{"formula": "NbSn2Al3Ca3O14", "sg": "P321", "xc": "r2SCAN meta-GGA", "formation enthalpy [eV/atom]": -2.8}
{"formula": "ordered PtSn0.5Si0.5", "sg": "P2_1/m", "xc": "DFT (PBEsol)", "formation enthalpy [eV/atom]": -0.6}